SiMe3(NHSiMe3) adsorbed on amorphous InGaZnO4 with 6.9 OH per nm², intact molecule, surface coverage 0.86 nm^-2 by rev-vdW-DF2//r²SCAN+rVV10 (remark: not checked against measurements; one small patch, and a learned potential made the glass; the surface is metastable, as it has a lower form) => adsorption energy, defined as E(adsorbate/surface) − E(surface) − E(free adsorbate) -1.16 eV
dried amorphous SiO$_{2}$ with 1.4 × 10¹⁴ free OH/cm² and strained, exposed surface Si, reaction SnCl4 → SnCl3* + Cl*, cell footprint 1.45 nm², gas pressure set to 10 Pa by transition-state theory on rev-vdW-DF2//r²SCAN+rVV10 (remark: this method missed its lab check on sticking probabilities; an unconfirmed saddle; one patch of a glass that a learned potential made; the slab has a lower form; with estimated vibrations) => base-10 logarithm of the unimolecular rate constant from the adsorbed state in s⁻¹ at 250 °C 7.5